Rh6HfSiP3 [P-6, #174] | GGA-PBEsol | density of electronic states g(E) within roughly 0.4 eV on either side of the Fermi level: 0.453 states/eV per atom
Mg14SiSb [P-6m2, #187], Li(Mg) (next to 10 Mg and 2 Sb), dopant: Li, 2.38% | GGA-PBEsol | density of electronic states g(E) within roughly 0.4 eV on either side of the Fermi level: 0.385 states/eV per atom
Hf3Ta2NbC6 [P3m1] | r2SCAN meta-GGA | density of electronic states g(E) within roughly 0.4 eV on either side of the Fermi level: 0.238 states/eV per atom
MgZr3N [Pm-3m] | vdW-DF3-opt2 | density of electronic states g(E) within roughly 0.4 eV on either side of the Fermi level: 0.562 states/eV per atom